First-principles data

MoO12Te3Y2 (Pnma) was studied in r2SCAN+rVV10, where its nearest-neighbour Mo–O distance equals 1.72 Å, its nearest-neighbour Te–O distance equals 1.84 Å and its nearest-neighbour Y–O distance equals 2.22 Å. AgCl2F2Rb2 (I4/mmm) was studied in DFT-r2SCAN, where its nearest-neighbour Ag–F distance equals 2.30 Å, its nearest-neighbour Ag–Cl distance equals 2.48 Å and its nearest-neighbour Rb–F distance equals 2.97 Å. Within DFT-r2SCAN, lithium metathiogermanate (Li2GeS3) (Cmc21) is found to have a nearest-neighbour Ge–S distance of 2.16 Å and a nearest-neighbour Li–S distance of 2.41 Å. BFeSi (C2/m) was studied in DFT-r2SCAN, where its nearest-neighbour B–B distance equals 1.78 Å, its nearest-neighbour Fe–B distance equals 2.02 Å and its nearest-neighbour Si–B distance equals 2.13 Å. sodium thallium molybdenum fluoride (Na2TlMoF6) (P21/c) was studied in r2SCAN+U, where its nearest-neighbour Mo–F distance equals 2.04 Å, its nearest-neighbour Na–F distance equals 2.26 Å and its nearest-neighbour Tl–F distance equals 2.53 Å. potassium manganese chloride (K5MnCl8) (Cmmm) was studied in r2SCAN+U+rVV10, where its nearest-neighbour Mn–Cl distance equals 2.33 Å and its nearest-neighbour K–Cl distance equals 3.04 Å. Within DFT-r2SCAN, Ag3Zn2Ga4 (P3m1) is found to have a nearest-neighbour Zn–Ga distance of 2.46 Å, a nearest-neighbour Ag–Zn distance of 2.71 Å, a nearest-neighbour Ga–Ga distance of 2.74 Å and a nearest-neighbour Ag–Ga distance of 2.79 Å. cesium potassium technetium bromide (CsK2TcBr8) (P2/m) was studied in r2SCAN+rVV10, where its nearest-neighbour Tc–Br distance equals 2.52 Å, its nearest-neighbour Br–Br distance equals 2.95 Å, its nearest-neighbour K–Br distance equals 3.21 Å and its nearest-neighbour Cs–Br distance equals 3.77 Å.